Compound & System & Theory & Remark & IR intensity gain per cell, expressed as a single line of equal peak height [km/mol] \\
\hline
amorphous SiO2 with 4.1 OH per nm² & gain peak (mostly the O-C stretch of CH2 bonded to C and O) in the infrared difference spectrum (after less before, reacting groups only, field normal to the surface, 20 cm-1 line width) of the step O-H* + SiMe3(OEt) → O-SiMe2(OEt)* + CH4, 1.5 nm² cell & r2SCAN+rVV10 & not checked against measurements; one small patch, and a learned potential made the glass; the product may have lower forms & 4.8 \\